Crystal & Space group & Method & Result \\
\hline
hexagonal LaBr$_{3}$ & - & r2SCAN+rVV10 & La c-axis RMS displacement at 298 K 0.094 Å; u$_{rms}$,⊥c(La, 298 K) 0.108 Å; Br c-axis RMS displacement at 298 K 0.114 Å; u$_{rms}$,⊥c(Br, 298 K) 0.116 Å \\
FeAsP & P2$_{1}$/c & r²SCAN & u$_{rms}$(P) along a at 298 K 0.062 Å; P rms displacement from equilibrium along b, ⟨u_b²⟩^(1/2), at 298 K 0.058 Å; P c-axis RMS displacement at 298 K 0.057 Å \\